Computed values

r2SCAN molecular dynamics run on fluorinated monoclinic HfO2(-111), with 18.3 F per nm², recoil ejection of HfF from the surface, kick along the outward normal to the group HfF as a whole with ligands that it shared with its neighbours, which has 4 Hf-O, 3 Hf-F and 1 F-Hf bonds to the surface and whose Hf lies 2.72 Å below the highest atom, 1.31 nm² cell at 0 K, one trajectory after a recoil of 22.25 eV, the departing fragment being the kicked atoms with any ligands that hung on them, less any that have broken away (remark: may be off, as the trajectory didn't conserve energy well) finished: rise of the leaving fragment at t = 96.21 fs = 3.53 angstrom, rise of the leaving fragment at t = 115.67 fs = 4.03 angstrom, rise of the leaving fragment at t = 138.61 fs = 4.51 angstrom, rise of the leaving fragment at t = 165.76 fs = 5.00 angstrom, rise of the leaving fragment at t = 195.29 fs = 5.56 angstrom, rise of the leaving fragment at t = 220.39 fs = 6.05 angstrom